Calculated properties

r2SCAN+rVV10 run on initially bare Nb(110), after adsorbing 13.0 N per nm², 0.92 nm² cell (remark: a rebuilt layer, which a real surface needn't reach; this method missed its lab check on level shifts) finished: work function (WF) = 4.17 eV, ΔWF vs. unmodified surface = -0.52 eV
r2SCAN+rVV10 run on hydroxylated (0001) surface of hexagonal La2O3 with 10.0 OH groups per nm², surface O atom (bonded to 3 La, and to Si of the adsorbate; 0.1 Å below the adsorbate-free surface's top heavy atom) beside reacted SiH2I2 (split into H2ISi (on O) and I (on La)), θ = 0.83 nm⁻² (remark: one of several forms of this termination; the surface is metastable, as it has a lower form; other products may be lower) finished: O-La bond length (min) = 2.58 angstrom, O-La bond length (max) = 2.93 angstrom, bond length between surface O and adsorbate Si = 1.60 angstrom
HISS run on V_O–S complex near the interface of Al2O3 with As-terminated In0.5Ga0.5As(001), interface 1 (upper In0.5Ga0.5As(001), As-terminated, against Al2O3) + 1.0 Å into a-Al2O3 (remark: one site in one model; shallow levels aren't counted) finished: defect charge q stable over the whole In0.5Ga0.5As bandgap = 0.00 e
r2SCAN+rVV10 run on α-AlF3(01-12) plus one AlF3 unit, reaction Al* + 3 F* + 3 NH3(g) → Al(NH2)3(g) + 3 HF(g) at the added Al atom (originally bonded to 5 F), 1.92 nm^2 surface supercell (remark: this method missed its lab check on which materials etch) finished: overall reaction energy per removed atom = 6.57 eV
r2SCAN+rVV10//rev-vdW-DF2 run on reaction Ni(CH2CHCH2)(Cp)* → Ni(CH2CHCH2)* + (Cp)* on Si-terminated NiSi2(111) precovered with 2.6 N(CH3)2 per nm², cell cross-section 1.15 nm^2 (remark: the same calculation in rev-vdW-DF2 missed its lab check on clean surfaces' barriers; the clean surface's value is doubtful; it binds differently on the clean surface) finished: TS energy shift, covered minus clean surface, gas-referenced = 0.57 eV
RPBE//r2SCAN+rVV10 run on clean GaP(110), etch step *PH + HCl(g) → Cl (on 1 Ga) + *PH-H (HCl splitting its H-Cl bond; once the site has reacted with 1 HCl), 1.25 nm^2 surface supercell (remark: not checked against measurements) finished: forward activation barrier starting from the adsorbed reactant = 0.87 eV, energy of the transition state relative to the isolated reactants = 0.62 eV, activation barrier in the reverse direction = 0.63 eV
HSE06-D3(BJ)//r2SCAN+rVV10 run on NH2/NH-terminated β-Si3N4(0001) (6.0 and 6.0 nm⁻², respectively), reaction N-Al(NH2)(OiPr)* + NH3 → N-Al(NH2)2* + iPrOH (co-reactant's ligand exchange; following N-H* + AlMe2(OiPr) → N-AlMe(OiPr)* + CH4 and then N-AlMe(OiPr)* + NH3 → N-Al(NH2)(OiPr)* + CH4; the grafted Al is bonded to one N and two NH2 of the surface), slab area 1.50 nm² per cell (remark: r2SCAN+rVV10 missed its lab check on barriers) finished: ΔE‡ relative to separated reactants = 1.02 eV, reverse barrier from the adsorbed products = 0.86 eV
harmonic transition-state theory on r2SCAN+rVV10//rev-vdW-DF2 run on reaction Ru(CH2CHCHCH2)(PhEt)* → Ru(PhEt)* + CH2CHCHCH2* on Ru(0001) precovered with 7.5 H per nm², 1.59 nm² cell, PhEt: ethylbenzene (remark: the same calculation in rev-vdW-DF2 missed its lab check on clean surfaces' barriers; a bond is so stretched that an adsorbate may be little more than its pieces; the barrier may be far too high, as the path may not begin at the reactant's lowest pose; DFT didn't follow the whole path; may be too fast, as any rise to the separated fragments isn't counted) finished: log10 of the forward rate constant in s⁻¹ at 200 °C = 0.9, log10 of the forward rate constant in s⁻¹ at 300 °C = 2.9, log10 of the forward rate constant in s⁻¹ at 400 °C = 4.3
ωB97X-D3(BJ) run on gaseous ScCp2(SiH3), name: bis(cyclopentadienyl)(silyl)scandium finished: Hirshfeld atomic charge of Sc = 0.39 e, net charge on each Cp ligand from Hirshfeld population analysis = -0.04 e, Hirshfeld charge of the silyl group = -0.31 e
DFT (PBEsol) run on KNbO3 with the perovskite structure, film orientation: (111), biaxial strain: -2%, SG: R3m, axes: pseudocubic a ≤ b ≤ c, T: 0 K, single domain, constant strain (remark: the same calculation in r2SCAN+rVV10 missed its lab check; the cell is polar, so this may be a frozen ferroelectric's response) finished: smallest principal value of the zero-frequency dielectric tensor = 42.8, intermediate principal static dielectric constant = 62.8, largest principal zero-frequency dielectric constant = 62.8
DFT (r2SCAN) run on •Ge≡Ge3 defect near the SiO2/Ge(001) interface, 1.1 Å into the Ge from interface 2, total charge 0, reaction: Ge• + HF → Ge-F + H (remark: one path at one site in one model; a route with other bond changes is lower; not checked against measurements) finished: energy of the transition state with respect to the neutral dangling bond plus free HF = 1.78 eV
PBEsol ΔSCF on r2SCAN geometries run on 4H-SiC in P63mc, B on C's site next to S on C's site, 4H polytype, charge -1, on the C site with 4 Si at 1.88 to 1.90 Å and the C site with 4 Si at 1.89 Å, atom: B with 4 Si at 1.87 to 1.92 Å, part of the defect (remark: such values missed their lab check, which had only other elements) finished: ΔE_B(B 1s) relative to B_Si (q = -1) = -3.35 eV
r2SCAN+rVV10 run on Cl-covered Ir(100) at a coverage of 13.6 Cl atoms/nm², starting from the clean surface, 1.18 nm^2 surface supercell (remark: a rebuilt layer, which a real surface needn't reach; from a provisional projection) finished: avg. ICOHP (Ir–Ir back bonds, intact), before modification, surface Ir binding 1 added Cl = -1.61 eV, post-modification mean ICOHP of surviving Ir-Ir back bonds at surface Ir bonded to 1 added Cl = -1.59 eV
DFT (r2SCAN) run on single Cl atom inserted into amorphous Ta75Si25, average over simulation cells (remark: not checked against measurements; a most stable site has a host atom moved to another place, and a lower one may have been missed; the glass itself settled at a site, which makes this unsure; a learned potential made the glass) finished: ZPE correction to the solution energy at the lowest-energy site, relative to gaseous Cl2 = 0.04 eV, ZPE contribution to the diffusion activation energy = -0.02 eV
LAK on r2SCAN geometries run on amorphous indium gallium zinc oxide with an atomic ratio of In:Ga:Zn = 5:1:6, In atom (bonded to 6 O; to 5 O without the defect; 3.56 Å from the defect) at an O vacancy with one H 2.5 Å away (charge -1; as H on metal; the missing O was bonded to 3 In; the metals nearest to the vacant site are In at 1.9 Å, In at 2.2 Å, In at 2.4 Å, In at 2.5 Å and Ga at 3.6 Å) (remark: such values missed their lab check, which had only other elements; a learned potential made the glass; it may ionize in a larger cell; metals trap two of the electrons, and in HSE06 such forms are almost never as stable as charge +1; includes a lasting rearrangement of the glass) finished: indium-115 quadrupolar coupling C_Q = -123 MHz
LAK on r2SCAN geometries run on amorphous In-Zn oxide (In:Zn = 1:2), In atom (bonded to 6 O at 2.11 to 2.41 Å), defect-free, quenched sample 4 (remark: such values missed their lab check, which had only other elements; a learned potential made the glass; the sign means little, as η is near 1) finished: indium-115 quadrupolar coupling C_Q = 185 MHz
RPBE//rev-vdW-DF2 run on reaction Mo(PhEt)2* → Mo(cyclo[C(CHCH3)CHCHCHCHCH])(PhEt)* + H* on Mo(321), PhEt: ethylbenzene (remark: an adsorbate's ring lies on the surface, and has nearly left its metal) finished: forward barrier E_a,fwd, referenced to the adsorbed reactant = 0.77 eV
r2SCAN+rVV10 run on GaN(10-10), with one OH on each top Ga and one H on each top N, band of the symmetric Ga-N stretch of NH bonded to three Ga (7 modes per cell), 1.0 nm² cell (remark: not checked against measurements; less sure, as it couples to atoms that were held) finished: IR intensity per cell from the dynamic dipole normal to the surface = 71 km/mol
DFT (r2SCAN) run on non-crystalline InGaZnO4 formed by cooling at 270 kelvin per picosecond, O atom (bonded to 2 In and 1 Ga; to 2 In, 1 Ga and 1 Zn without the defect; 3.22 Å from the defect) at an O vacancy with one H 4.6 Å away (charge +1; as H on metal; the missing O was bonded to 1 In and 3 Zn; the metals nearest to the vacant site are Zn at 1.9 Å, Zn at 2.3 Å, In at 2.6 Å, Zn at 2.9 Å and Ga at 3.2 Å) (remark: not checked against measurements; a learned potential made the glass; includes a lasting rearrangement of the glass; without the cell's charged background, about 0.2 eV higher per unit of positive charge; with the core hole its sign may differ) finished: initial-state O 1s binding energy relative to the average for oxygen in the defect-free film = -0.47 eV, defect-induced initial-state shift in the O 1s binding energy of the same atom = -0.40 eV
RPBE on r2SCAN geometries run on TiSi2 (titanium disilicide) in Cmcm, No. 63, Ag dissolved, rich limits from the elemental reference phases or the onset of spontaneous vacancy formation, neglecting secondary compound phases (remark: the same calculation in r2SCAN missed its lab check; this route is in doubt) finished: activation energy for Ti-vacancy-mediated diffusion at equilibrium under Ti-rich conditions, referenced to the most stable site = 10.14 eV, Si-rich equilibrium activation enthalpy of diffusion via V_Ti, with its most stable site as the zero of energy = 6.69 eV
r2SCAN+rVV10 run on Ge(111), with one Cl on each top Ge atom, after adsorbing 14.4 O per nm², 1.25 nm² cell (remark: a rebuilt layer, which a real surface needn't reach) finished: n_bb,broken per simulation cell = 21
r2SCAN-D4/SMD//B3LYP-D4 run on the aqueous oxidation of the Si-Si bond of SiF2-Si on an edge of a ten-atom cage cut from silicon and capped with H, as on a (100) face (a cluster model of silicon) by H2O2 with HF, 3 further explicit waters, etchant at 1 mol/L, its parts already together, multistep oxidation (remark: this method missed its lab check; in ωB97M-V/SMD it lies below a neighboring minimum, so is no barrier from that side) finished: ΔG at 25 °C from the separated reactants to the first transition state (Si–O bond formation with hydrogen transfer) = 31.8 kJ mol⁻¹
hybrid DFT (HSE06) run on (La, Mo)-codoped t-HfO2 (P42/nmc) with dopants on 12.5% and 6.25% of cation sites, respectively, zero pressure, one Hf26La4Mo2O64 SQS (remark: not checked against measurements; the tetragonal cell is distorted, and is tetragonal only on average) finished: mean electronic dielectric constant = 4.44
hybrid DFT (HSE06) run on rutile tin(IV) oxide in P4_2/mnm, No. 136, bismuth-on-tin substitution (Bi_Sn), lowest formation energy configuration for each q (remark: not checked against measurements) finished: V_rel (q = +1, E_F = VBM) = 2.8 Å³, relaxation volume for q = +1, E_F at the CBM = 11.6 Å³, dE_f/dε_∥ ((001) biaxial strain, tension positive, charge state +1, E_F = E_VBM) = -24 meV/%, strain derivative of the defect formation energy under uniaxial tension along [100], charge state +1, Fermi level at the VBM = -5 meV/%
binary-encounter-Bethe (BEB) theory on G0W0 levels//ωB97X-D3(BJ) run on gaseous SiH3Cl, name: chlorosilane (remark: not checked against measurements) finished: electron kinetic energy at the ionisation cross-section peak (E_peak) = 64 eV
optB86b-vdW on r2SCAN geometries run on HfC (hafnium(IV) carbide) in Fm-3m, No. 225, nickel-on-hafnium substitution (Ni_Hf), rich limits from the elemental reference phases or the onset of spontaneous vacancy formation, neglecting secondary compound phases (remark: not checked against measurements) finished: Ni impurity formation energy in the Hf-rich limit, referenced to bulk Ni = 5.21 eV, Ni impurity formation energy in the C-rich limit, referenced to bulk Ni = 3.79 eV
PBEsol on r2SCAN+rVV10 geometries run on NaTaO3 with the perovskite structure, (110) film at +2% biaxial strain, space group Pna21, pseudocubic axes a ≤ b (remark: not checked against measurements) finished: mean Z*_aa(Na) = 1.08 e, mean Born effective charge Z*_bb of Na = 1.08 e, mean cc component of the Born effective charge tensor of Na = 1.10 e, mean Z*_aa(Ta) = 8.34 e, mean Born effective charge Z*_bb of Ta = 8.34 e, mean cc component of the Born effective charge tensor of Ta = 8.16 e
r2SCAN on HSE06 geometries run on beta-Ga2O3 in C2/m, Ca on Ga's site next to Sn on Ga's site, charge +1, spin 1/2, on the Ga site with 6 O at a mean 2.00 Å and the Ga site with 6 O at a mean 2.00 Å, about C1 symmetry, nucleus: Ga with 6 O at 1.94 to 2.08 Å, 4.38 Å from the atom with the most spin finished: ⁶⁹Ga quadrupole coupling constant = 11.1 MHz, N↑ − N↓ in the atom's Voronoi cell = 0.000 electrons
DD-r2SCAN run on HfSiO4 (hafnium(IV) silicate) in I4_1/amd, No. 141, carbon-on-oxygen substitution adjacent to a missing oxygen atom (C_O–v_O), at the energy minimum of the migration path (remark: a rival form or path lies close; not checked against measurements) finished: lowest of the three principal elastic dipole components, charge -2, Fermi level pinned to the VBM (positive = lattice dilation) = 6.2 eV, intermediate principal double-force moment of the defect (elastic dipole, positive = expansive), charge -2, Fermi level at the top of the valence band = 8.0 eV, highest elastic dipole principal value for the defect with charge -2, Fermi level at the top of the valence band (expansion positive) = 9.7 eV
r2SCAN+rVV10 run on h-BN-like Al0.67Sc0.33N with 16.7% Y substitution on the cation sublattice, layers constrained to be planar, on a wurtzite-phase (0001) template at -1% epitaxial strain, single quasirandom Al24Sc16Y8N48 supercell finished: effective coordination number (ECN) of Al = 3.4, mean bond length at Al sites = 1.870 angstrom, effective coordination number (ECN) of Sc = 4.3, mean bond length at Sc sites = 2.076 angstrom, effective coordination number (ECN) of Y = 4.5, mean bond length at Y sites = 2.207 angstrom
ωB97M-V//ωB97X-D3(BJ) run on gas-phase ligand exchange PtH(MeCp)(CH3)2 + BH3 → PtH2(MeCp)(CH3) + BH2CH3 (remark: not checked against measurements; a lower saddle may exist) finished: enthalpic barrier at 298 K from infinitely separated reactants along the singlet reaction path = 68.5 kJ mol⁻¹
r2SCAN + T-matrix and Boltzmann transport run on wurtzite AlN in P63mc, Ni on Al's site, charge -2, 1 unpaired electron, no free-carrier scattering, 1e20 defects/cm³, averaged over directions (remark: this method missed its lab check on dopants that give free carriers; the defect's scattering is probably a little low; leaves out scattering by the defect's spin or reorientation) finished: reduction in lattice thermal conductivity at room temperature = 62 %, extra thermal resistivity at room temperature = 4.8 m K/kW